Ca2Mg(AsO4)2·2H2O in P21/c was studied in r2SCAN shifted to the HSE06 gap, where its onset of direct absorption at 1 per μm equals 6.49 eV, its calculated onset above band gap equals 0.32 eV, its onset of direct absorption at 10 per μm equals 7.09 eV, its direct absorption at 589 nm equals 0.00 per μm and its efficiency of an ideal solar cell 0.5 μm thick by direct absorption equals 0.0 %.

Cs3KSb2O5 in #8 was studied in r2SCAN+rVV10 shifted to the HSE06 gap, where its onset of direct absorption at 1 per μm equals 3.99 eV, its calculated onset above band gap equals 0.03 eV, its onset of direct absorption at 10 per μm equals 4.14 eV, its direct absorption at 589 nm equals 0.00 per μm and its efficiency of an ideal solar cell 0.5 μm thick by direct absorption equals 0.0 %.